Calculations on a neutral hydrogen interstitial defect in HfO₈Si₂Zr (I-4m2, No. 119) (relative to the pure elements, supercell of 36 atoms) with PET-OMat-S (machine-learned potential) yield a ΔE_f of 0.91 eV.
Calculations on substitutional arsenic on the silicon site (12-fold site) in titanium disilicide (C2/c, No. 15) (1 of 20 replaced) with DFT (PBE) yield a density of states N(E) averaged over approximately E_F ± 0.4 eV of 0.313 states/eV per atom.
Calculations on a (100) slab of FeNiSi₂ (P2₁, No. 4) (slab thickness = 13.4 Å) with DFT (PBE) (remark: doubtful) yield a work function φ of 4.60 eV.
Calculations on the (100) surface of LiAgF2 (Pmn21) (4.7 Å film) with DFT (PBE) yield an average nearest-neighbor distance ⟨d_NN⟩ of 1.950 angstrom, a geometric slab thickness excluding atomic radii of 3.345 angstrom and a separation of the closest pair of atoms of 1.808 angstrom.
Calculations on a (11-20) slab of CGeSi₄ (P3m1, No. 156) (slab thickness = 5.5 Å) with DFT (PBE) (remark: doubtful: it includes the strain energy of another functional's geometry) yield a specific surface energy of 0.99 J/m².
Calculations on GeSiO4 (C2221) with DFT (PBEsol) yield a theoretical largest eigenvalue gap in the neighborhood of the Fermi level of 4.347 eV and a theoretical energy gap between occupied and unoccupied states of 4.347 eV.
Calculations on a neutral germanium-on-silicon antisite defect (next to 4 C) in C₂GeSi₂Sn (P3m1, No. 156) (24 atoms/cell) with DFT (PBEsol) yield a density of states N(E) averaged over approximately E_F ± 0.4 eV of 0.118 states/eV per atom.
With DFT (PBEsol), we obtain for a film with its surfaces parallel to the (110) planes of Co₂Pd (~7 Å slab cut parallel to the {100} planes of the cubic parent structure) a work function φ of 4.93 eV.
Calculations on GeSiTi₂ (P2₁/m, No. 11) with DFT (PBEsol) yield a density of states N(E) averaged over approximately E_F ± 0.4 eV of 0.452 states/eV per atom.
Calculations on Ga substituting for B in Sc3BIn (R-3m) (1 in 7) with r2SCAN meta-GGA yield a substitution energy of 1.40 eV.
With DFT (PBE), we obtain for the (0001) surface of Mn3Sn (P63/mmc) (4.3 Å film) a specific surface energy of 1.39 J/m².
Calculations on Co₈FeS₄Se₄ (I4/mmm, No. 139) with PET-OMat-S (machine-learned potential) (remark: doubtful: the cell and its end members may not have kept one structure) yield a ΔH_mix relative to FeCo₈S₈ (Fm-3m) and FeCo₈Se₈ (Fm-3m) of 12.99 meV per atom.